Calculated properties

| compound | case | functional | barrier to migration along the (0 0 1) plane [eV] | highest saddle-point energy for solute jumps [eV] | 3D migration energy Em (upper bound) [eV] |
|---|---|---|---|---|---|
| 4H-SiC | vacancy-assisted diffusion of substitutional oxygen on carbon sites, neutral | r2SCAN meta-GGA | 3.25 | 2.74 | 5.42 |